Relaxed structures from a DFT study of CH3C(O)CHC(CH2)O adsorbed on Rh(100)

They can include metastable forms and reference structures, such as a clean host or a free molecule. Learned potentials proposed many of the starting structures, and made any amorphous part.

A slab (C5H6O2Rh80), relaxed in rev-vdW-DF2 with the first 48 atoms held:
93
Lattice="10.7803 0 0 0 10.7803 0 0 0 25" pbc="T T F"
Rh 0 0 6
Rh 2.695 0 6
Rh 5.39 0 6
Rh 8.085 0 6
Rh 0 2.695 6
Rh 2.695 2.695 6
Rh 5.39 2.695 6
Rh 8.085 2.695 6
Rh 0 5.39 6
Rh 2.695 5.39 6
Rh 5.39 5.39 6
Rh 8.085 5.39 6
Rh 0 8.085 6
Rh 2.695 8.085 6
Rh 5.39 8.085 6
Rh 8.085 8.085 6
Rh 1.347 1.347 7.906
Rh 4.043 1.347 7.906
Rh 6.738 1.347 7.906
Rh 9.433 1.347 7.906
Rh 1.347 4.043 7.906
Rh 4.043 4.043 7.906
Rh 6.738 4.043 7.906
Rh 9.433 4.043 7.906
Rh 1.347 6.738 7.906
Rh 4.043 6.738 7.906
Rh 6.738 6.738 7.906
Rh 9.433 6.738 7.906
Rh 1.347 9.433 7.906
Rh 4.043 9.433 7.906
Rh 6.738 9.433 7.906
Rh 9.433 9.433 7.906
Rh 0 0 9.811
Rh 2.695 0 9.811
Rh 5.39 0 9.811
Rh 8.085 0 9.811
Rh 0 2.695 9.811
Rh 2.695 2.695 9.811
Rh 5.39 2.695 9.811
Rh 8.085 2.695 9.811
Rh 0 5.39 9.811
Rh 2.695 5.39 9.811
Rh 5.39 5.39 9.811
Rh 8.085 5.39 9.811
Rh 0 8.085 9.811
Rh 2.695 8.085 9.811
Rh 5.39 8.085 9.811
Rh 8.085 8.085 9.811
Rh 1.337 1.328 11.73
Rh 6.741 1.349 11.734
Rh 9.427 1.336 11.732
Rh 4.041 1.352 11.718
Rh 4.045 4.042 11.72
Rh 9.429 4.032 11.727
Rh 1.34 4.051 11.732
Rh 1.33 6.745 11.749
Rh 4.039 6.735 11.721
Rh 6.747 6.744 11.731
Rh 9.441 6.736 11.739
Rh 1.346 9.422 11.739
Rh 4.039 9.434 11.723
Rh 6.734 9.442 11.731
Rh 9.443 9.429 11.745
Rh 6.754 4.062 11.75
Rh 2.709 0.001 13.543
Rh 5.375 0.005 13.547
Rh 0.006 2.677 13.535
Rh 8.079 2.695 13.547
Rh 2.713 5.383 13.548
Rh 5.369 8.087 13.544
Rh 8.045 0.013 13.643
Rh 0.021 0.074 13.604
Rh 2.699 2.691 13.55
Rh 5.384 2.699 13.551
Rh 0.061 5.318 13.603
Rh 5.38 5.394 13.551
Rh 8.044 5.394 13.625
Rh 2.709 8.084 13.553
Rh 8.041 8.084 13.575
Rh 0.031 7.955 13.757
O 9.478 5.723 15.163
O 10.424 9.566 15.191
C 9.869 7.004 15.486
C 9.123 9.376 15.499
C 8.727 7.983 15.556
C 8.293 10.518 15.75
H 8.815 0.633 16.104
H 7.858 7.703 16.17
H 7.327 10.322 16.224
H 0.906 6.291 16.422
C 0.085 6.99 16.634
H 0.499 7.989 16.82
H 10.34 6.646 17.544

A slab (C5H6O2Rh80), relaxed in rev-vdW-DF2 with the first 48 atoms held:
93
Lattice="10.7803 0 0 0 10.7803 0 0 0 25" pbc="T T F"
Rh 0 0 6
Rh 2.695 0 6
Rh 5.39 0 6
Rh 8.085 0 6
Rh 0 2.695 6
Rh 2.695 2.695 6
Rh 5.39 2.695 6
Rh 8.085 2.695 6
Rh 0 5.39 6
Rh 2.695 5.39 6
Rh 5.39 5.39 6
Rh 8.085 5.39 6
Rh 0 8.085 6
Rh 2.695 8.085 6
Rh 5.39 8.085 6
Rh 8.085 8.085 6
Rh 1.347 1.347 7.906
Rh 4.043 1.347 7.906
Rh 6.738 1.347 7.906
Rh 9.433 1.347 7.906
Rh 1.347 4.043 7.906
Rh 4.043 4.043 7.906
Rh 6.738 4.043 7.906
Rh 9.433 4.043 7.906
Rh 1.347 6.738 7.906
Rh 4.043 6.738 7.906
Rh 6.738 6.738 7.906
Rh 9.433 6.738 7.906
Rh 1.347 9.433 7.906
Rh 4.043 9.433 7.906
Rh 6.738 9.433 7.906
Rh 9.433 9.433 7.906
Rh 0 0 9.811
Rh 2.695 0 9.811
Rh 5.39 0 9.811
Rh 8.085 0 9.811
Rh 0 2.695 9.811
Rh 2.695 2.695 9.811
Rh 5.39 2.695 9.811
Rh 8.085 2.695 9.811
Rh 0 5.39 9.811
Rh 2.695 5.39 9.811
Rh 5.39 5.39 9.811
Rh 8.085 5.39 9.811
Rh 0 8.085 9.811
Rh 2.695 8.085 9.811
Rh 5.39 8.085 9.811
Rh 8.085 8.085 9.811
Rh 1.351 1.344 11.747
Rh 4.033 1.33 11.75
Rh 9.439 1.343 11.727
Rh 6.738 1.352 11.712
Rh 1.346 4.039 11.725
Rh 4.029 4.022 11.739
Rh 6.731 4.046 11.716
Rh 9.43 4.042 11.72
Rh 1.344 6.743 11.731
Rh 6.735 6.734 11.719
Rh 9.434 6.745 11.732
Rh 4.029 6.753 11.736
Rh 6.743 9.427 11.715
Rh 9.448 9.44 11.75
Rh 1.352 9.437 11.75
Rh 4.033 9.45 11.752
Rh 5.437 0 13.544
Rh 8.064 0.007 13.543
Rh 8.074 2.7 13.545
Rh 10.751 2.716 13.546
Rh 2.693 5.385 13.545
Rh 8.081 5.384 13.549
Rh 10.774 5.382 13.543
Rh 5.412 8.076 13.546
Rh 8.072 8.078 13.547
Rh 10.706 0.021 13.642
Rh 5.413 2.701 13.551
Rh 2.703 2.765 13.621
Rh 5.394 5.389 13.552
Rh 2.723 8 13.614
Rh 10.746 8.052 13.631
Rh 2.798 0.003 13.673
O 2.306 9.342 15.217
O 2.296 1.389 15.251
C 1.001 9.44 15.501
C 1.056 1.24 15.686
C 0.256 8.226 15.725
C 0.394 10.744 15.73
H 0.852 7.365 16.043
H 0.784 3.348 16.105
H 10.071 8.332 16.23
H 10.236 10.728 16.293
C 0.508 2.368 16.523
H 10.198 2.305 16.628
H 0.964 2.293 17.527

A slab (C5H6O2Rh80), relaxed in rev-vdW-DF2 with the first 48 atoms held:
93
Lattice="10.7803 0 0 0 10.7803 0 0 0 25" pbc="T T F"
Rh 0 0 6
Rh 2.695 0 6
Rh 5.39 0 6
Rh 8.085 0 6
Rh 0 2.695 6
Rh 2.695 2.695 6
Rh 5.39 2.695 6
Rh 8.085 2.695 6
Rh 0 5.39 6
Rh 2.695 5.39 6
Rh 5.39 5.39 6
Rh 8.085 5.39 6
Rh 0 8.085 6
Rh 2.695 8.085 6
Rh 5.39 8.085 6
Rh 8.085 8.085 6
Rh 1.347 1.347 7.906
Rh 4.043 1.347 7.906
Rh 6.738 1.347 7.906
Rh 9.433 1.347 7.906
Rh 1.347 4.043 7.906
Rh 4.043 4.043 7.906
Rh 6.738 4.043 7.906
Rh 9.433 4.043 7.906
Rh 1.347 6.738 7.906
Rh 4.043 6.738 7.906
Rh 6.738 6.738 7.906
Rh 9.433 6.738 7.906
Rh 1.347 9.433 7.906
Rh 4.043 9.433 7.906
Rh 6.738 9.433 7.906
Rh 9.433 9.433 7.906
Rh 0 0 9.811
Rh 2.695 0 9.811
Rh 5.39 0 9.811
Rh 8.085 0 9.811
Rh 0 2.695 9.811
Rh 2.695 2.695 9.811
Rh 5.39 2.695 9.811
Rh 8.085 2.695 9.811
Rh 0 5.39 9.811
Rh 2.695 5.39 9.811
Rh 5.39 5.39 9.811
Rh 8.085 5.39 9.811
Rh 0 8.085 9.811
Rh 2.695 8.085 9.811
Rh 5.39 8.085 9.811
Rh 8.085 8.085 9.811
Rh 1.337 1.326 11.75
Rh 6.733 1.348 11.733
Rh 9.438 1.351 11.721
Rh 1.35 4.042 11.723
Rh 4.036 4.034 11.719
Rh 6.734 4.045 11.717
Rh 9.438 4.048 11.718
Rh 4.036 6.736 11.721
Rh 6.741 6.74 11.725
Rh 9.436 6.741 11.728
Rh 1.327 6.753 11.746
Rh 1.35 9.43 11.736
Rh 4.053 9.437 11.742
Rh 9.431 9.438 11.746
Rh 4.056 1.328 11.755
Rh 6.736 9.44 11.752
Rh 5.382 2.716 13.549
Rh 8.092 2.731 13.529
Rh 5.385 5.378 13.543
Rh 8.08 5.38 13.541
Rh 5.376 8.046 13.546
Rh 2.702 8.076 13.549
Rh 0.024 0.035 13.628
Rh 8.101 0.077 13.606
Rh 0.001 2.706 13.55
Rh 2.692 2.696 13.556
Rh 2.697 5.384 13.553
Rh 10.779 5.375 13.552
Rh 0.016 8.035 13.63
Rh 8.052 8.046 13.601
Rh 2.695 10.778 13.559
Rh 5.389 10.763 13.66
O 10.273 9.393 15.226
C 8.942 9.39 15.476
C 8.266 8.143 15.696
O 5.957 10.287 15.659
C 8.358 10.705 15.71
C 6.967 0.284 15.888
H 8.904 7.309 16.007
H 9.082 0.67 16.058
H 5.727 2.024 16.19
H 7.284 8.199 16.174
H 7.487 2.346 16.384
C 6.684 1.612 16.548
H 6.59 1.437 17.635

A slab (C5H6O2Rh80), relaxed in rev-vdW-DF2 with the first 48 atoms held:
93
Lattice="10.7803 0 0 0 10.7803 0 0 0 25" pbc="T T F"
Rh 0 0 6
Rh 2.695 0 6
Rh 5.39 0 6
Rh 8.085 0 6
Rh 0 2.695 6
Rh 2.695 2.695 6
Rh 5.39 2.695 6
Rh 8.085 2.695 6
Rh 0 5.39 6
Rh 2.695 5.39 6
Rh 5.39 5.39 6
Rh 8.085 5.39 6
Rh 0 8.085 6
Rh 2.695 8.085 6
Rh 5.39 8.085 6
Rh 8.085 8.085 6
Rh 1.347 1.347 7.906
Rh 4.043 1.347 7.906
Rh 6.738 1.347 7.906
Rh 9.433 1.347 7.906
Rh 1.347 4.043 7.906
Rh 4.043 4.043 7.906
Rh 6.738 4.043 7.906
Rh 9.433 4.043 7.906
Rh 1.347 6.738 7.906
Rh 4.043 6.738 7.906
Rh 6.738 6.738 7.906
Rh 9.433 6.738 7.906
Rh 1.347 9.433 7.906
Rh 4.043 9.433 7.906
Rh 6.738 9.433 7.906
Rh 9.433 9.433 7.906
Rh 0 0 9.811
Rh 2.695 0 9.811
Rh 5.39 0 9.811
Rh 8.085 0 9.811
Rh 0 2.695 9.811
Rh 2.695 2.695 9.811
Rh 5.39 2.695 9.811
Rh 8.085 2.695 9.811
Rh 0 5.39 9.811
Rh 2.695 5.39 9.811
Rh 5.39 5.39 9.811
Rh 8.085 5.39 9.811
Rh 0 8.085 9.811
Rh 2.695 8.085 9.811
Rh 5.39 8.085 9.811
Rh 8.085 8.085 9.811
Rh 4.058 1.341 11.749
Rh 1.352 1.353 11.715
Rh 1.344 4.046 11.719
Rh 4.044 4.036 11.732
Rh 6.734 4.038 11.731
Rh 9.419 4.027 11.736
Rh 1.341 6.734 11.717
Rh 4.039 6.738 11.72
Rh 6.736 6.741 11.725
Rh 9.418 6.759 11.739
Rh 1.348 9.428 11.712
Rh 4.049 9.437 11.727
Rh 6.741 9.436 11.747
Rh 6.742 1.343 11.75
Rh 9.423 1.33 11.752
Rh 9.423 9.45 11.75
Rh 0.047 0 13.544
Rh 0.022 2.704 13.546
Rh 2.682 2.702 13.547
Rh 2.691 5.396 13.549
Rh 5.384 5.398 13.543
Rh 8.084 5.396 13.545
Rh 2.684 8.081 13.546
Rh 5.362 8.065 13.546
Rh 2.674 10.773 13.543
Rh 5.355 2.728 13.63
Rh 8.113 2.781 13.614
Rh 0.003 5.392 13.552
Rh 8.093 8.015 13.622
Rh 0.023 8.079 13.551
Rh 5.316 10.759 13.641
Rh 8.188 10.778 13.674
O 7.696 1.438 15.217
O 7.687 9.392 15.253
C 6.39 1.341 15.5
C 5.784 0.037 15.73
C 5.645 2.554 15.723
C 6.448 9.541 15.69
H 6.241 3.416 16.041
H 6.189 7.436 16.127
H 4.68 2.449 16.228
H 4.845 0.053 16.291
C 5.903 8.417 16.533
H 4.811 8.473 16.632
H 6.351 8.505 17.541

A slab (C5H6O2Rh80), relaxed in rev-vdW-DF2 with the first 48 atoms held:
93
Lattice="10.7803 0 0 0 10.7803 0 0 0 25" pbc="T T F"
Rh 0 0 6
Rh 2.695 0 6
Rh 5.39 0 6
Rh 8.085 0 6
Rh 0 2.695 6
Rh 2.695 2.695 6
Rh 5.39 2.695 6
Rh 8.085 2.695 6
Rh 0 5.39 6
Rh 2.695 5.39 6
Rh 5.39 5.39 6
Rh 8.085 5.39 6
Rh 0 8.085 6
Rh 2.695 8.085 6
Rh 5.39 8.085 6
Rh 8.085 8.085 6
Rh 1.347 1.347 7.906
Rh 4.043 1.347 7.906
Rh 6.738 1.347 7.906
Rh 9.433 1.347 7.906
Rh 1.347 4.043 7.906
Rh 4.043 4.043 7.906
Rh 6.738 4.043 7.906
Rh 9.433 4.043 7.906
Rh 1.347 6.738 7.906
Rh 4.043 6.738 7.906
Rh 6.738 6.738 7.906
Rh 9.433 6.738 7.906
Rh 1.347 9.433 7.906
Rh 4.043 9.433 7.906
Rh 6.738 9.433 7.906
Rh 9.433 9.433 7.906
Rh 0 0 9.811
Rh 2.695 0 9.811
Rh 5.39 0 9.811
Rh 8.085 0 9.811
Rh 0 2.695 9.811
Rh 2.695 2.695 9.811
Rh 5.39 2.695 9.811
Rh 8.085 2.695 9.811
Rh 0 5.39 9.811
Rh 2.695 5.39 9.811
Rh 5.39 5.39 9.811
Rh 8.085 5.39 9.811
Rh 0 8.085 9.811
Rh 2.695 8.085 9.811
Rh 5.39 8.085 9.811
Rh 8.085 8.085 9.811
Rh 9.432 1.342 11.713
Rh 1.361 1.355 11.741
Rh 6.72 1.358 11.735
Rh 1.35 4.045 11.742
Rh 4.046 4.046 11.749
Rh 6.736 4.045 11.743
Rh 9.426 4.045 11.728
Rh 1.361 6.726 11.744
Rh 4.056 6.73 11.741
Rh 6.736 6.74 11.73
Rh 9.424 6.733 11.733
Rh 1.346 9.427 11.722
Rh 4.04 9.435 11.714
Rh 6.741 9.437 11.713
Rh 9.435 9.427 11.716
Rh 4.037 1.371 11.761
Rh 8.104 2.67 13.539
Rh 10.753 2.681 13.545
Rh 2.692 8.094 13.55
Rh 5.39 8.126 13.536
Rh 8.089 8.105 13.548
Rh 5.393 10.757 13.546
Rh 8.09 10.774 13.545
Rh 10.775 10.771 13.547
Rh 5.414 2.635 13.629
Rh 2.658 2.664 13.633
Rh 8.111 5.405 13.598
Rh 10.759 5.392 13.55
Rh 0 8.084 13.552
Rh 2.69 10.748 13.551
Rh 2.666 5.394 13.657
Rh 5.403 5.455 13.652
O 2.618 3.232 15.553
O 5.427 3.187 15.57
C 5.331 4.503 15.575
C 4.038 5.202 15.614
C 6.531 5.331 15.556
C 2.735 4.548 15.693
H 7.461 4.766 15.75
H 4.07 6.212 16.031
H 6.491 6.314 16.03
H 0.661 4.916 16.148
C 1.657 5.191 16.538
H 1.746 6.285 16.562
H 1.733 4.798 17.568
